Simulation summary

crystal, system, functional, remark, result
hydroxylated rutile SnO2 (110) surface with terminal and bridging OH densities of 4.7 and 4.7 nm⁻² respectively, "reaction O-H* + SnMe(NMe2)3 → O-Sn(NMe2)3* + CH4 (first ligand exchange), surface supercell of 1.29 nm²", transition-state theory on HSE06-D3(BJ)//r²SCAN+rVV10, "r2SCAN+rVV10 missed its lab check on barriers; a barrierless path may exist; a lower path may exist; charge probably enters the slab's conduction band, so it's sensitive to the k-mesh and method; sensitive to the slab's thickness", "base-10 logarithm of the rate constant (s⁻¹) at 100 °C, with the adsorbed state as the initial state -5.4; base-10 logarithm of the rate constant (s⁻¹) at 200 °C, with the adsorbed state as the initial state -1.6; base-10 logarithm of the rate constant (s⁻¹) at 300 °C, with the adsorbed state as the initial state 0.8; base-10 logarithm of the rate constant (s⁻¹) at 400 °C, with the adsorbed state as the initial state 2.5"
hydroxylated monoclinic-phase HfO2(-111) at 2.3 terminal plus 2.3 bridging OH per nm², "reaction O-H* + TaF5 → O-TaF4* + HF (first ligand exchange), simulation cell of area 1.31 nm²", transition-state theory on rev-vdW-DF2//r²SCAN+rVV10, r2SCAN+rVV10 missed its lab check on barriers; a higher saddle may lie on the way; a lower path may exist; the products lie above the transition state, log_10 k(100 °C) for barrier crossing by the adsorbed reactant (k in s⁻¹) -1.9; log_10 k(200 °C) for barrier crossing by the adsorbed reactant (k in s⁻¹) 1.2; log_10 k(300 °C) for barrier crossing by the adsorbed reactant (k in s⁻¹) 3.1; log_10 k(400 °C) for barrier crossing by the adsorbed reactant (k in s⁻¹) 4.5
(101) surface of α-cristobalite SiO2 with 4.9 Q³ silanols per nm², "reaction Ga-O-H* + Zr(NMe2)4 → Ga-O-Zr(NMe2)3* + HNMe2 (next cycle's ligand exchange; following O-H* + GaMe3 → O-GaMe2* + CH4 and then O-GaMe2* + H2O → O-GaMe(OH)* + CH4 and then O-GaMe(OH)* + H2O → O-Ga(OH)2* + CH4; the grafted Ga is bonded to one O and one OH of the surface), simulation cell of area 1.63 nm²", transition-state theory on HSE06-D3(BJ)//r²SCAN+rVV10, r2SCAN+rVV10 missed its lab check on barriers; a lower path may exist; other bonds change too; the products lie above the transition state; the starting surface has a lower form, log_10 k(100 °C) for barrier crossing by the adsorbed reactant (k in s⁻¹) 6.0; log_10 k(200 °C) for barrier crossing by the adsorbed reactant (k in s⁻¹) 7.5; log_10 k(300 °C) for barrier crossing by the adsorbed reactant (k in s⁻¹) 8.5; log_10 k(400 °C) for barrier crossing by the adsorbed reactant (k in s⁻¹) 9.2
"hydroxylated α-Al2O3(0001), with 15.3 bridging OH per nm²", "reaction O-H* + Zr(MeCp)2Me(OMe) → O-Zr(MeCp)2(OMe)* + CH4 (first ligand exchange), 1.37 nm² cell", transition-state theory on HSE06-D3(BJ)//r²SCAN+rVV10, r2SCAN+rVV10 missed its lab check on barriers; a higher saddle may lie on the way; a lower path may exist; crowded by its periodic images, log_10 k(100 °C) for barrier crossing by the adsorbed reactant (k in s⁻¹) -7.8; log_10 k(200 °C) for barrier crossing by the adsorbed reactant (k in s⁻¹) -3.5; log_10 k(300 °C) for barrier crossing by the adsorbed reactant (k in s⁻¹) -0.6; log_10 k(400 °C) for barrier crossing by the adsorbed reactant (k in s⁻¹) 1.4
"hydroxyl-terminated β-Ga2O3(010), 5.8 terminal OH and 5.8 bridging OH per nm²", "reaction O-H* + Sn(iPr)(NMe2)3 → O-Sn(iPr)(NMe2)2* + HNMe2 (first ligand exchange), surface supercell of 1.37 nm²", transition-state theory on HSE06-D3(BJ)//r²SCAN+rVV10, r2SCAN+rVV10 missed its lab check on barriers; a lower path may exist, "base-10 logarithm of the rate constant (s⁻¹) at 100 °C, with the adsorbed state as the initial state 11.0; base-10 logarithm of the rate constant (s⁻¹) at 200 °C, with the adsorbed state as the initial state 11.4; base-10 logarithm of the rate constant (s⁻¹) at 300 °C, with the adsorbed state as the initial state 11.7; base-10 logarithm of the rate constant (s⁻¹) at 400 °C, with the adsorbed state as the initial state 11.9"
H-terminated Ge(100)-(2×1) with one H per dimer atom, "reaction Ge-H* + SiH2Cl2 → Ge-SiH2Cl* + HCl (ligand exchange on a hydrogen-ended surface), surface supercell of 1.28 nm²", transition-state theory on r²SCAN+rVV10, not checked against measurements, "base-10 logarithm of the rate constant (s⁻¹) at 300 °C, with the adsorbed state as the initial state -1.3; base-10 logarithm of the rate constant (s⁻¹) at 400 °C, with the adsorbed state as the initial state 0.8"
otherwise adsorbate-free Si(001)-(2×1), "reaction Si2H5* → SiH2* + SiH3* (decomposition of an adsorbed fragment; the group's SiH3 moves to a surface Si atom that is three or more bonds from its site, and its Si atom bonds to a surface Si atom that is two bonds from its site) at the two atoms of one dimer (Si-Si2H5 and Si-H), surface supercell of 2.36 nm²", transition-state theory on RPBE//r²SCAN+rVV10, "r2SCAN+rVV10 missed its lab check on barriers; a state with two lone dangling bonds may have a lower, spin-polarized form; other bonds change too; the reference surface relaxed to a lower form", common logarithm of the reaction rate constant over the barrier (s⁻¹) at T = 400 °C 1.4; common logarithm of the reaction rate constant over the barrier (s⁻¹) at T = 600 °C 3.9; common logarithm of the reaction rate constant over the barrier (s⁻¹) at T = 800 °C 5.5; common logarithm of the reaction rate constant over the barrier (s⁻¹) at T = 1000 °C 6.7
otherwise clean InN(10-10) surface, "reaction OH* → O* + H* (decomposition of an adsorbed fragment; the group's H moves to a surface N atom that is three or more bonds from its site, and its O atom bonds to a surface In atom that is two bonds from its site) at two bonded surface atoms (In-OH and N-H), surface supercell of 1.61 nm²", transition-state theory on RPBE//r²SCAN+rVV10, r2SCAN+rVV10 missed its lab check on barriers, common logarithm of the reaction rate constant over the barrier (s⁻¹) at T = 400 °C 4.8; common logarithm of the reaction rate constant over the barrier (s⁻¹) at T = 550 °C 6.1; common logarithm of the reaction rate constant over the barrier (s⁻¹) at T = 700 °C 7.0
otherwise H-covered Si(110), "reaction F* + H* → HF(g) (recombinative desorption) at two top atoms that face each other across a trough (Si-F and Ge-H), 1.25 nm² cell", transition-state theory on RPBE//r²SCAN+rVV10, r2SCAN+rVV10 missed its lab check on barriers; the saddle may be that of another motion, common logarithm of the reaction rate constant over the barrier (s⁻¹) at T = 400 °C -5.8; common logarithm of the reaction rate constant over the barrier (s⁻¹) at T = 600 °C -1.3; common logarithm of the reaction rate constant over the barrier (s⁻¹) at T = 800 °C 1.6; common logarithm of the reaction rate constant over the barrier (s⁻¹) at T = 1000 °C 3.5
β-Si3N4(0001) with 6.0 NH2 and 6.0 NH per nm², "reaction Si-N-H* + Si2Cl6 → Si-N-Si(SiCl3)Cl2* + HCl (next cycle's ligand exchange; following N-H* + SiCl4 → N-SiCl3* + HCl and then N-SiCl3* + NH3 → N-SiCl2(NH2)* + HCl and then N-SiCl2(NH2)* + NH3 → N-SiCl(NH2)2* + HCl and then N-SiCl(NH2)2* + NH3 → N-Si(NH2)3* + HCl; the grafted Si is bonded to one NH of the surface; SiCl3 = trichlorosilyl), 1.50 nm² cell", transition-state theory on HSE06-D3(BJ)//r²SCAN+rVV10 with a CCSD(T) cluster correction, r2SCAN+rVV10 missed its lab check on barriers; the products lie above the transition state, log_10 k(100 °C) for barrier crossing by the adsorbed reactant (k in s⁻¹) 10.5; log_10 k(200 °C) for barrier crossing by the adsorbed reactant (k in s⁻¹) 11.2; log_10 k(300 °C) for barrier crossing by the adsorbed reactant (k in s⁻¹) 11.7; log_10 k(400 °C) for barrier crossing by the adsorbed reactant (k in s⁻¹) 12.0
hydroxylated anatase TiO2(001) with 4.7 terminal OH/nm², "reaction OH* + MeOH → OMe* + H2O (surface group's replacement), surface supercell of 1.28 nm²", transition-state theory on ωB97M-V//r²SCAN+rVV10, not checked against measurements; the products lie above the transition state, "base-10 logarithm of the rate constant (s⁻¹) at 400 °C, with the adsorbed state as the initial state 10.1"
(10-14) facet of CoCl2, "ligand transfer Cl* + Al(CH3)3 → CH3* + AlCl(CH3)2, which hands CH3 to a top Co atom (originally bonded to 5 Cl), cell area 1.49 nm²", transition-state theory on HSE06-D3(BJ)//r²SCAN+rVV10, r2SCAN+rVV10 missed its lab check on barriers; a higher saddle may lie on the way; a lower path may exist; the products lie above the transition state, "base-10 logarithm of the forward rate constant in s⁻¹ at 150 °C, with the adsorbed state as the initial state 2.3; base-10 logarithm of the forward rate constant in s⁻¹ at 250 °C, with the adsorbed state as the initial state 4.5; base-10 logarithm of the forward rate constant in s⁻¹ at 350 °C, with the adsorbed state as the initial state 5.9"
Co(0001) clean surface, "reaction OH* → O* + H* (ligand's decomposition on a metal; following H2O → OH* + H), surface supercell of 0.84 nm²", transition-state theory on rev-vdW-DF2//r²SCAN+rVV10, not checked against measurements, common logarithm of the reaction rate constant over the barrier (s⁻¹) at T = 100 °C 1.6; common logarithm of the reaction rate constant over the barrier (s⁻¹) at T = 200 °C 4.0; common logarithm of the reaction rate constant over the barrier (s⁻¹) at T = 300 °C 5.6; common logarithm of the reaction rate constant over the barrier (s⁻¹) at T = 400 °C 6.7
GaN(0001) with 75 % Cl coverage relative to top-layer Ga, "ligand transfer Cl* + Zn(C2H5)2 → C2H5* + ZnCl(C2H5), which hands C2H5 to a top Ga atom (originally bonded to 3 N and 2 Cl), cell area 1.05 nm²", transition-state theory on r²SCAN+rVV10, this method missed its lab check on barriers; the polar slab has an unscreened field, "log10 of the rate constant of crossing the barrier in s⁻¹ from the start of the path, 150 °C 1.1; log10 of the rate constant of crossing the barrier in s⁻¹ from the start of the path, 250 °C 2.9; log10 of the rate constant of crossing the barrier in s⁻¹ from the start of the path, 350 °C 4.2"
a-InGaZnO4 slab with a surface OH concentration of 6.9 per nm², "reaction O-H* + GaCl3 → O-GaCl2* + HCl (first ligand exchange), simulation cell of area 1.16 nm²", transition-state theory on RPBE//r²SCAN+rVV10, r2SCAN+rVV10 missed its lab check on barriers; one patch of a glass that a learned potential made, log_10 k(100 °C) for barrier crossing by the adsorbed reactant (k in s⁻¹) -3.3; log_10 k(200 °C) for barrier crossing by the adsorbed reactant (k in s⁻¹) 0.1; log_10 k(300 °C) for barrier crossing by the adsorbed reactant (k in s⁻¹) 2.3; log_10 k(400 °C) for barrier crossing by the adsorbed reactant (k in s⁻¹) 3.8
H-covered In0.5Ga0.5P(001)-2×2, "reaction Ga(C2H5)3(g) + H* → Ga(C2H5)2* + C2H6(g) (exchange with a surface group; the molecule's C atom bonds to the surface group's H atom, and the rest of the molecule stays on the surface) at a surface P atom, one H on each dimer, 1.28 nm² cell", transition-state theory on HSE06-D3(BJ)//r²SCAN+rVV10, not checked against measurements; one random arrangement of the alloy, "base-10 logarithm of the rate constant (s⁻¹) at 400 °C, with the adsorbed state as the initial state 5.7; base-10 logarithm of the rate constant (s⁻¹) at 550 °C, with the adsorbed state as the initial state 7.0; base-10 logarithm of the rate constant (s⁻¹) at 700 °C, with the adsorbed state as the initial state 7.9"
AlN(0001) with 75 % F coverage relative to top-layer Al, "ligand transfer F* + BCl3 → Cl* + BFCl2, which hands Cl to a top Al atom (originally bonded to 3 N and 3 F), cell area 1.33 nm²", transition-state theory on ωB97M-V//r²SCAN+rVV10, r2SCAN+rVV10 missed its lab check on barriers; a higher saddle may lie on the way; the polar slab has an unscreened field; the products lie above the transition state, "base-10 logarithm of the forward rate constant in s⁻¹ at 150 °C, with the adsorbed state as the initial state 7.5; base-10 logarithm of the forward rate constant in s⁻¹ at 250 °C, with the adsorbed state as the initial state 8.6; base-10 logarithm of the forward rate constant in s⁻¹ at 350 °C, with the adsorbed state as the initial state 9.4"
"hydroxylated (111) surface of bixbyite-type In2O3, bearing 3.4 bridging OH groups per square nanometre", "reaction O-Sn(tBu)(NMe2)2* + H2O → O-Sn(tBu)(NMe2)(OH)* + HNMe2 (co-reactant's ligand exchange; following O-H* + Sn(tBu)(NMe2)3 → O-Sn(tBu)(NMe2)2* + HNMe2; the grafted Sn is bonded to one O of the surface), surface supercell of 1.78 nm²", transition-state theory on rev-vdW-DF2//r²SCAN+rVV10, r2SCAN+rVV10 missed its lab check on barriers; a higher saddle may lie on the way, "base-10 logarithm of the rate constant (s⁻¹) at 300 °C, with the adsorbed state as the initial state 4.7; base-10 logarithm of the rate constant (s⁻¹) at 400 °C, with the adsorbed state as the initial state 5.8"
bare Ag(111) surface, "etch step CCl4(g) → CCl3 (on 1 Ag) + Cl (on 3 Ag) (CCl4 breaking its C-Cl bond), cell area 1.15 nm²", transition-state theory on r²SCAN+rVV10, not checked against measurements, "base-10 logarithm of the forward rate constant in s⁻¹ at 25 °C, with the adsorbed state as the initial state 10.2; base-10 logarithm of the forward rate constant in s⁻¹ at 250 °C, with the adsorbed state as the initial state 11.4; base-10 logarithm of the forward rate constant in s⁻¹ at 600 °C, with the adsorbed state as the initial state 12.1"
"NH2/OH/NH-terminated a-Si2N2O (1.7, 3.4 and 3.4 groups/nm², respectively)", "etch step (*NH)(*O)SiF2 + HF(g) → (*O)SiF3···*NH2 (HF adding across the Si-N back bond; once the site has reacted with 1 HF), Si center with initial d(Si–F) = 1.58, 1.60 Å, d(Si–O) = 1.62 Å and d(Si–N) = 1.68 Å, cell area 1.18 nm²", transition-state theory on RPBE//r²SCAN+rVV10, "r2SCAN+rVV10 missed its lab check on barriers; a higher saddle may lie on the way; its edge-sharing tetrahedra may be unusually reactive; one patch of a glass that a learned potential made; one site of one small amorphous model; the surface is metastable, as it has a lower form", "log10 of the forward rate constant (s⁻¹) at 25 °C, starting from the adsorbed reactant -12.8; log10 of the forward rate constant (s⁻¹) at 250 °C, starting from the adsorbed reactant -2.1; log10 of the forward rate constant (s⁻¹) at 600 °C, starting from the adsorbed reactant 3.7"
bare TiN(100) facet, "reaction CCTBA → CO* + C11H10Co2O5* (dissociative adsorption), surface supercell of 1.16 nm²", transition-state theory on rev-vdW-DF2//r²SCAN+rVV10, r2SCAN+rVV10 missed its lab check on barriers, "base-10 logarithm of the rate constant (s⁻¹) at 100 °C, with the adsorbed state as the initial state 3.7; base-10 logarithm of the rate constant (s⁻¹) at 200 °C, with the adsorbed state as the initial state 5.7; base-10 logarithm of the rate constant (s⁻¹) at 300 °C, with the adsorbed state as the initial state 7.1; base-10 logarithm of the rate constant (s⁻¹) at 400 °C, with the adsorbed state as the initial state 8.0"
Cu(111) clean surface, "reaction SiHMe3 → SiMe3* + H* (dissociative adsorption), surface supercell of 0.88 nm²", transition-state theory on rev-vdW-DF2//r²SCAN+rVV10, r2SCAN+rVV10 missed its lab check on barriers, "base-10 logarithm of the rate constant (s⁻¹) at 300 °C, with the adsorbed state as the initial state 9.7; base-10 logarithm of the rate constant (s⁻¹) at 400 °C, with the adsorbed state as the initial state 10.0"
otherwise clean InAs(110) surface, "reaction C2H5* + H* → C2H6(g) (recombinative desorption) at two top atoms that face each other across a trough (In-C2H5 and As-H), surface supercell of 1.57 nm²", transition-state theory on r²SCAN+rVV10, this method missed its lab check on barriers, common logarithm of the reaction rate constant over the barrier (s⁻¹) at T = 400 °C 6.5; common logarithm of the reaction rate constant over the barrier (s⁻¹) at T = 550 °C 7.6; common logarithm of the reaction rate constant over the barrier (s⁻¹) at T = 700 °C 8.3
otherwise clean InP(110) surface, "reaction H* + H* → H2(g) (recombinative desorption) at two bonded surface atoms (In-H and P-H), surface supercell of 1.47 nm²", transition-state theory on HSE06-D3(BJ)//r²SCAN+rVV10, r2SCAN+rVV10 missed its lab check on barriers; a higher saddle may lie on the way, common logarithm of the reaction rate constant over the barrier (s⁻¹) at T = 400 °C 0.6; common logarithm of the reaction rate constant over the barrier (s⁻¹) at T = 550 °C 2.9; common logarithm of the reaction rate constant over the barrier (s⁻¹) at T = 700 °C 4.5
Ta(110) with 0.8 F/nm² on the terrace, "etch step *TaO + *F → TaOF(g) (the Ta is an adatom, and takes F from the terrace), cell area 1.23 nm²", transition-state theory on rev-vdW-DF2//r²SCAN+rVV10, not checked against measurements; a higher saddle may lie on the way; its electronic state is in doubt; the products lie above the transition state, log10(k [s⁻¹]) of the activated step at 25 °C 7.5; log10(k [s⁻¹]) of the activated step at 250 °C 9.6; log10(k [s⁻¹]) of the activated step at 600 °C 10.7
4H-SiC(0001) with 1 ML OH (one per top Si), "reaction O-H* + ZnEt2 → O-ZnEt* + C2H6 (first ligand exchange), simulation cell of area 0.98 nm²", transition-state theory on rev-vdW-DF2//r²SCAN+rVV10, r2SCAN+rVV10 missed its lab check on barriers; on the hexagonally stacked one of this polytype's two terraces, log_10 k(100 °C) for barrier crossing by the adsorbed reactant (k in s⁻¹) 5.6; log_10 k(200 °C) for barrier crossing by the adsorbed reactant (k in s⁻¹) 7.0; log_10 k(300 °C) for barrier crossing by the adsorbed reactant (k in s⁻¹) 7.9; log_10 k(400 °C) for barrier crossing by the adsorbed reactant (k in s⁻¹) 8.5
otherwise clean GaSb(110) surface, "reaction H* + H* → H2(g) (recombinative desorption) at two top atoms that face each other across a trough (Ga-H and Sb-H), surface supercell of 1.58 nm²", transition-state theory on rev-vdW-DF2//r²SCAN+rVV10, r2SCAN+rVV10 missed its lab check on barriers, common logarithm of the reaction rate constant over the barrier (s⁻¹) at T = 400 °C 9.6; common logarithm of the reaction rate constant over the barrier (s⁻¹) at T = 550 °C 10.2; common logarithm of the reaction rate constant over the barrier (s⁻¹) at T = 700 °C 10.6
Pd(111) clean surface, "reaction TiCl4 → TiCl3* + Cl* (dissociative adsorption), surface supercell of 1.05 nm²", transition-state theory on rev-vdW-DF2//r²SCAN+rVV10, r2SCAN+rVV10 missed its lab check on barriers; its electronic state is in doubt, "base-10 logarithm of the rate constant (s⁻¹) at 100 °C, with the adsorbed state as the initial state 11.1; base-10 logarithm of the rate constant (s⁻¹) at 200 °C, with the adsorbed state as the initial state 11.5; base-10 logarithm of the rate constant (s⁻¹) at 300 °C, with the adsorbed state as the initial state 11.7; base-10 logarithm of the rate constant (s⁻¹) at 400 °C, with the adsorbed state as the initial state 11.9"
β-ZrF4(-111), "ligand transfer F* + AlH(CH3)2 → H* + AlF(CH3)2, which hands H to a top Zr atom (originally bonded to 6 F), 1.80 nm² cell", transition-state theory on rev-vdW-DF2//r²SCAN+rVV10, r2SCAN+rVV10 missed its lab check on barriers; a higher saddle may lie on the way; a lower path may exist; the products lie above the transition state, "base-10 logarithm of the forward rate constant in s⁻¹ at 150 °C, with the adsorbed state as the initial state 6.7; base-10 logarithm of the forward rate constant in s⁻¹ at 250 °C, with the adsorbed state as the initial state 7.9; base-10 logarithm of the forward rate constant in s⁻¹ at 350 °C, with the adsorbed state as the initial state 8.8"
clean InSb (110), "reaction PH2C(CH3)3(g) → PHC(CH3)3* + H* (dissociative adsorption; PHC(CH3)3 goes to the In atom and H to the Sb atom) at two bonded surface atoms (bare In and bare Sb), surface supercell of 1.80 nm²", transition-state theory on r²SCAN+rVV10, this method missed its lab check on barriers, "base-10 logarithm of the rate constant (s⁻¹) at 300 °C, with the adsorbed state as the initial state -0.3; base-10 logarithm of the rate constant (s⁻¹) at 400 °C, with the adsorbed state as the initial state 1.6; base-10 logarithm of the rate constant (s⁻¹) at 500 °C, with the adsorbed state as the initial state 3.1"
W(110) clean surface, "reaction Et* → CH2=CH2* + H* (ligand's decomposition on a metal; following C2H6 → Et* + H), surface supercell of 1.13 nm²", transition-state theory on rev-vdW-DF2//r²SCAN+rVV10, -, common logarithm of the reaction rate constant over the barrier (s⁻¹) at T = 100 °C 10.9; common logarithm of the reaction rate constant over the barrier (s⁻¹) at T = 200 °C 11.3; common logarithm of the reaction rate constant over the barrier (s⁻¹) at T = 300 °C 11.6; common logarithm of the reaction rate constant over the barrier (s⁻¹) at T = 400 °C 11.8